First-principles data

GW (G₀W₀@HSE06) gives Na2SrGeCl6 (space group R3, #146) a theoretical minimum direct band gap of 6.517 eV.
GGA-PBEsol predicts that CuInGeTe3Se (space group P1, #1) has a wavenumber of the lowest-lying optical phonon at the Brillouin zone centre (negative if imaginary) of 53.79 cm⁻¹.
r²SCAN gives Mg6Te5S (space group P31m, #157) an atomic volume of 32 Å^3/atom.
HSE predicts that ScZn4Al (space group F-43m) has a theoretical energy band gap of 0.0 eV.
rMS-RPBEl predicts that purple plague (AuAl2) (space group Fm-3m, #225) has a DOS within ~0.4 eV of EF of 0.332 states/eV per atom.
HSE06+D3(BJ) gives InGaAl4Te6 (space group Cm, #8) a mh* (harmonic average over directions) of 0.529 m_e, an arithmetic mean of the Voigt and Reuss shear moduli of 16.02 GPa, an E_VRH of 40.31 GPa, a highest Γ-point phonon frequency of the simulation cell of 433.9 cm⁻¹, a mixing enthalpy with respect to C2/m GaAl2Te3 and C2/m InAl2Te3 of 3.256 meV/atom and a Poisson's ratio (Voigt–Reuss–Hill average) of 0.258.
r²SCAN predicts that ZnY2 (space group P4/mmm, #123) has a theoretical density of 5.103 g/cm3, a ⟨dNN⟩ of 3.157 Å, a length of lattice vector a of 3.559 Å, a lattice constant c of 12.49 Å and an average distance from the Zn site to its 13 nearest neighbors of 3.260 Å.
r²SCAN predicts that CdSnSeTe (space group P3m1, #156) (remark: doubtful: it includes the strain energy of another functional's geometry) has an enthalpy of formation of -0.3 eV per atom.
HSE gives Mg2GeO4 (space group Imma, #74) ([001] axis strained uniaxially by +2%) a theoretical minimum direct band gap of 4.950 eV, a strain energy of 2.275 meV/atom and an applied uniaxial stress (σ > 0 for tension) of 3.518 GPa. Experiment gives Mg2GeO4 (spinel, Fd-3m) an optical gap of 5.1 eV (film, spectroscopic ellipsometry).
GGA-PBEsol gives ZnGa2SeSTe2 (space group P1, #1) (-1% isotropic strain within the (100) plane) (remark: doubtful) a low-frequency dielectric constant of 12.
GGA-PBEsol predicts that Ba2SiGeO6 (space group Fm-3m, #225) (remark: doubtful: the gap is so narrow that the bands may be inverted) has an electron effective mass of 0.10 m_e.
N12 predicts that Nb4ZnGaC2 (space group P-6m2) has an atomic volume of 14 Å^3/atom.